Simulation summary

Compound; Symmetry; Method; Result
YNi₃P₂; C2/m, No. 12; DFT-r2SCAN; "shear modulus 85.7 GPa; Young's modulus 220 GPa; Poisson ratio 0.28; density 6.79 g/cm³; hydrostatic bulk modulus 170 GPa; universal anisotropy index 0.16"
La3Ag9Au2; Immm; DFT-r2SCAN; "nearest neighbours (Ag–Ag) 2.73 Å; nearest neighbours (Ag–Au) 2.83 Å; nearest neighbours (La–Ag) 3.15 Å"
Ca3PdCu8; R3m; DFT-r2SCAN; "nearest neighbours (Cu–Cu) 2.51 Å; nearest neighbours (Pd–Cu) 2.82 Å; nearest neighbours (Ca–Cu) 2.83 Å"
SrMnRuAs₂; I-4m2, No. 119; DFT-r2SCAN; bulk modulus 74 GPa
Cr₂Ir₃Zn; P4/mmm, No. 123; DFT-r2SCAN; volume 13.6 Å³/atom
Hf2CSb; R-3m; DFT-r2SCAN; "reflectance (450 nm) 42 %; reflectance (550 nm) 52 %; reflectance (633 nm) 51 %; reflectance (650 nm) 51 %"
Sc₄NiRh₂Zn; R-3m, No. 166; DFT-r2SCAN; "plasma frequency 4.93 eV; rms Fermi velocity 5.32 ×10⁵ m/s; resistivity times mean free path 11.4 ×10⁻¹⁶ Ω m²; lowest plasma frequency 4.78 eV; highest plasma frequency 5.00 eV; resistivity times mean free path along best axis 11.2 ×10⁻¹⁶ Ω m²"
Mg₄Au₂In; R-3m, No. 166; DFT-r2SCAN; computed band gap with spin-orbit coupling 0.00 eV
CuNiCo₄S₈; F-43m, No. 216; DFT-r2SCAN; "shear modulus 48.3 GPa; Young's modulus 126 GPa; Poisson ratio 0.31; density 4.93 g/cm³; hydrostatic bulk modulus 109 GPa; universal anisotropy index 0.04"
Sc₂CuSi₃; Fmmm, No. 69; DFT-r2SCAN; "interband ε2 (0.5 eV) 43; interband ε2 (0.75 eV) 19; interband ε2 (1 eV) 20; interband ε2 (1.25 eV) 23; interband ε2 (1.5 eV) 22; interband ε2 (2 eV) 27"
Rb₂TeBr₄F₂; C2/m, No. 12; r2SCAN+rVV10; "energy above hull 72 meV/atom; cohesive energy 2.95 eV/atom; density 4.19 g/cm³; formation energy with spin-orbit coupling -1.623 eV/atom"
La₃YTe₆; Pnnm, No. 58; r2SCAN + SOC; "valence spin splitting 0.00 meV; valence spin splitting coefficient α 0.00 eV Å; conduction spin splitting 0.00 meV; conduction spin splitting coefficient α 0.00 eV Å"
Ba₄LaZr₃O₁₂; Im-3m, No. 229; DFT-r2SCAN; "reflectance (450 nm) 10 %; reflectance (550 nm) 9 %; reflectance (633 nm) 7 %; reflectance (650 nm) 7 %"
BaPaZnP3; P21/m; r2SCAN+rVV10; "field gradient Vzz (Ba) -3.37 ×10²¹ V/m²; field gradient's asymmetry (Ba) 0.08; quadrupole coupling size (Ba) 19.2 MHz; highest NQR line (Ba) 9.62 MHz; field gradient Vzz (Pa) 17.4 ×10²¹ V/m²; field gradient's asymmetry (Pa) 0.25"
Sr₄Zn₃Sb₈; I-42m, No. 121; r2SCAN+rVV10; "width of hyperbolic range 1.19 eV; mean interband ε2 from 800 to 2500 nm 11"
YNi₄Pd; F-43m, No. 216; DFT-r2SCAN; "electrons per atom (filled shells, Y 4d) 2.3; band centre from the Fermi level (filled shells, Y 4d) -2.62 eV; electrons per atom (filled shells, Ni 3d) 8.8; band centre from the Fermi level (filled shells, Ni 3d) -1.72 eV; electrons per atom (filled shells, Pd 4d) 9.4; band centre from the Fermi level (filled shells, Pd 4d) -2.65 eV"